According to rev-vdW-DF2, CHC(O)CCHCHC on Pt(111) (remark: this method missed its lab check) has an energy of formation from CH₄(g), H₂O(g) and H₂(g) of 7.26 eV.

At the DD-r2SCAN + one-dimensional multiphonon theory with HSE06 coupling level, the Ca–H complex (Ca_Hf–Hᵢ) in monoclinic HfO₂ (No. 14) (net spin 1 μB at charge -2 and 0 μB at charge -3, in a metastable form at charge -2) (remark: one charge is never the lowest (negative U); the pair isn't bound at some charges; the host also self-traps holes; other routes probably dominate; depends on where the coupling is taken; such values missed their lab check badly, and real capture can be far faster) shows a direct multiphonon hole capture cross-section at room temperature, charge state -3 of 2.6e-19 cm².

At the HSE06 level, model 3 of an N-containing O vacancy near the interface of SiO₂ on Si(001) (1.8 Å into the amorphous SiO2 from interface 1) (remark: one site in one model; the defect moves or rebonds away from this site; its depth differs with its charge; this method missed its lab check) shows an isotropic Si-29 hyperfine coupling constant of the atom with the largest spin density, charge state 0 of -307.8 MHz.

At the optB88-vdW//rev-vdW-DF2 level, the reaction OC(O)CFO* → CFC(O)O* + O* on Ir(100) (remark: not checked against measurements) shows a reaction energy with each species adsorbed separately of -0.36 eV.

At the PBEsol on r2SCAN geometries level, interstitial O (4.0 Å into the electrode from the electrode's outer plane; nearest its centre are O at 0.0 Å, Al at 1.8 Å and Ti at 2.0 Å) in a stack of Ti₃AlC(001)/amorphous HfO₂/Ti₃AlC(001) (remark: atoms' shifts narrowly missed their lab check; one small model of the interface; the stack's own moments are left out) shows a defect-induced Ti 2p core-level binding energy shift (initial-state approximation, mean of 2 atoms at 3.6 Å from the defect centre) of -0.04 eV and a defect-induced Ti 2p core-level binding energy shift (initial-state approximation, mean of 2 atoms at 3.8 Å from the defect centre) of 0.01 eV.

According to RPBE on rescaled r2SCAN geometries, Ar at an interstitial site in tetragonal RuO₂ (No. 136) (under 1 bar of Ar, if no compound forms) (remark: not checked against measurements; run without spin, though r2SCAN would give the crystal moments; the small cell strains the interstitial, raising its energy) has a common logarithm of the equilibrium Ar-to-host atom ratio in solid solution at 100 °C of -120.5, a common logarithm of the equilibrium Ar-to-host atom ratio in solid solution at 400 °C of -69.9 and a common logarithm of the equilibrium Ar-to-host atom ratio in solid solution at 800 °C of -46.4.

According to LDA, polar orthorhombic (Pca21) Hf0.5Zr0.5O2 with Gd on 6.25% of the cation sites, Ti on 3.12% of the cation sites and compensating vacancies on 1.56% of the O sites (stress-free, one quasi-random Zr15Hf14Gd2TiO63 cell) (remark: not checked against measurements; uncertain, as one strain is very soft) has a polycrystalline bulk modulus in the Hill approximation of 226 GPa and a Hill-averaged shear modulus of 102 GPa.

At the r2SCAN on r2SCAN+rVV10 geometries level, a C atom (bonded to O and Co; one of 2 alike) of intact adsorbed dicobalt hexacarbonyl tert-butylacetylene on clean (0001) surface of ruthenium (coverage 0.63 per nm²) (remark: partly dissociated, with a bond stretched by over 18%) shows an initial-state Bader charge of C (no core hole) of 1.02 e, a Bader charge on C in the core-hole state, including the charge of the hole of 0.40 e and an increase in the adsorbate's Bader electron population with the core hole (an overestimate of the charge transfer) of 0.95.